First-principles data

formula; space group; system; theory; remark; result
Ga3Y5; P63/mcm, no. 193; -; r2SCAN; -; net magnetic moment 0.1 μB per atom
LuMoO4; P-1; (11-1) surface; r2SCAN; -; ionization potential 5.4 eV
Mg4Se3S; R3m; -; HSE06; -; "calculated least direct gap 3.63 eV; calculated band gap with spin-orbit coupling 3.49 eV; density 2.98 g/cm³; energy above competing phases 18 meV/atom"
GaFeMgO4; Imma, no. 74; -; r²SCAN+U; -; "density 4.78 g/cm³; energy above competing phases 38 meV/atom"
Al3GaFe4; Pmmm, no. 47; -; PBEsol; -; "largest spin polarisation along any direction of a current that phonons alone scatter 0.00 %; size of the mean spin polarisation of a current that phonons alone scatter 0.00 %; phonon-limited resistivity at 300 K along the best direction 33.08 μΩ cm"
RuZnO4; P2/c, no. 13; -; r2SCAN; -; volume 11 Å³ per atom
Ti6C5; C2/m; -; r2SCAN; -; net magnetic moment 0.0 μB per atom
Zn23Lu6; Fm-3m, no. 225; -; r²SCAN, for the best-conducting or the mean polarisation; above a zero of ε1 at 0.73 eV that is too damped to count; energy of the lowest plasmon for the best-conducting or the mean polarisation 13.44 eV
CoSmSrO4; I4mm, no. 107; -; r²SCAN+U; -; formation energy -2.7 eV per atom
Bi4Sb3Te; Pm, no. 6; -; vdW-DF-cx; -; calculated band gap 0.0 eV
orthorhombic perovskite VCaO3; -; -; r²SCAN+U; -; bulk modulus 185 GPa
Hg2Sr3; P4/mbm, no. 127; -; PBEsol; -; "shear modulus 10 GPa; Young's modulus 28 GPa"
tetragonal yttrium digermanate; -; -; r²SCAN with independent particles and HSE06's gap; -; "Abbe number 51.9; spread of the onset of absorption between polarisations 0.08 eV; electronic permittivity by independent particles 3.29; limiting solar efficiency of a film 500 nm thick 0.0 %; absorption coefficient at 589 nm 0.00 per μm"
Ag3SbSe2S2; C2; -; HSE06; -; "calculated least direct gap 0.97 eV; density 5.28 g/cm³; energy above competing phases 7 meV/atom"
Sr2Si5N8; Pmn21, no. 31; -; an optimally tuned hybrid (PBE-based); -; "tuned share of exact exchange at short range 25.7 %; spread of the Wannier function that it's tuned on 1.65 Å²"
ZnGa2O4; Fd-3m; temperature: 600; Boltzmann equation in PET-OMat, on a structure that the potential relaxed and DFT didn't; -; "mean lattice thermal conductivity at 600 K by the Boltzmann equation in a learned potential 8.27 W/(m K); lattice thermal conductivity in its best direction at 600 K by the Boltzmann equation in a learned potential 8.27 W/(m K); lattice thermal conductivity in its worst direction at 600 K by the Boltzmann equation in a learned potential 8.27 W/(m K); ratio of the best direction's lattice thermal conductivity to the worst's at 600 K by the Boltzmann equation in a learned potential 1.00; mean lattice thermal conductivity with one isotope of each element at 600 K by the Boltzmann equation in a learned potential 8.31 W/(m K); mean width of the phonons, as a share of their frequency, at 600 K by the Boltzmann equation in a learned potential 3.99 %"
beryllia; F-43m, no. 216; temperature: 300, mass of: Be, mass: 24.3; Boltzmann equation in the hybrid HSE06, with Be's mass set to 24.3; -; "mean lattice thermal conductivity at 300 K by the Boltzmann equation in HSE06, with one element's mass changed 167.99 W/(m K); lattice thermal conductivity in its best direction at 300 K by the Boltzmann equation in HSE06, with one element's mass changed 167.99 W/(m K); lattice thermal conductivity in its worst direction at 300 K by the Boltzmann equation in HSE06, with one element's mass changed 167.99 W/(m K); ratio of the best direction's lattice thermal conductivity to the worst's at 300 K by the Boltzmann equation in HSE06, with one element's mass changed 1.00; mean lattice thermal conductivity with one isotope of each element at 300 K by the Boltzmann equation in HSE06, with one element's mass changed 168.17 W/(m K); mean width of the phonons, as a share of their frequency, at 300 K by the Boltzmann equation in HSE06, with one element's mass changed 0.30 %"
SnHgAg2Te3S; Cm, no. 8; -; HSE06; -; calculated band gap 0.5 eV
Ti7AlN8; Fm-3m, no. 225; -; r²SCAN+DMFT at 600 K with no U on the anions; -; "weight of the conductivity under 0.5 eV by DMFT, as a share of the bands' 90 %; daylight transmittance of a metal's 10 nm film by DMFT 73 %; solar absorptance of a flat surface by DMFT 31.5 %; absorption coefficient at 5000 nm by DMFT 53.9 per μm; reflectance at 5000 nm by DMFT 94 %; paramagnet's gap in DMFT's optics 0.0 eV"
RhNiB; Pnma, no. 62; (010) surface, non-spin-polarized; r2SCAN; -; surface energy 2.5 J/m²
In4Se3S2; C2/m, no. 12; -; linear response in r²SCAN; -; electron-phonon coupling λ 0.51
NbSr2O4; I4/mmm, no. 139; -; r2SCAN; -; bulk modulus 141 GPa
PtZnO3; R-3, no. 148; -; r2SCAN; -; "density 9.43 g/cm³; energy above competing phases 40 meV/atom; cohesive energy 4.12 eV/atom"
MnZnSi2O6; C2/c, no. 15; -; HSE06; -; calculated least direct gap 4.29 eV